When an O atom (bonded to 1 In and 2 Zn; to 2 In and 2 Zn without the defect; 2.94 Å from the defect) at an O vacancy holding one H (charge -1; as H on metal; the missing O was bonded to 1 In, 1 Ga and 2 Zn; nearest metals Zn at 1.9 Å, Ga at 1.9 Å, In at 2.3 Å, Zn at 2.4 Å and Ga at 3.5 Å) in low-density a-InGaZnO4 (ρ = 5.53 g/cm³) is calculated with HSE06 on r²SCAN geometries (remark: such values missed their lab check; a learned potential made the glass; it may ionize in a larger cell; metals trap two of the electrons, and in HSE06 such forms are almost never as stable as charge +1), the quadrupole coupling C_Q of ¹⁷O is 5.40 MHz.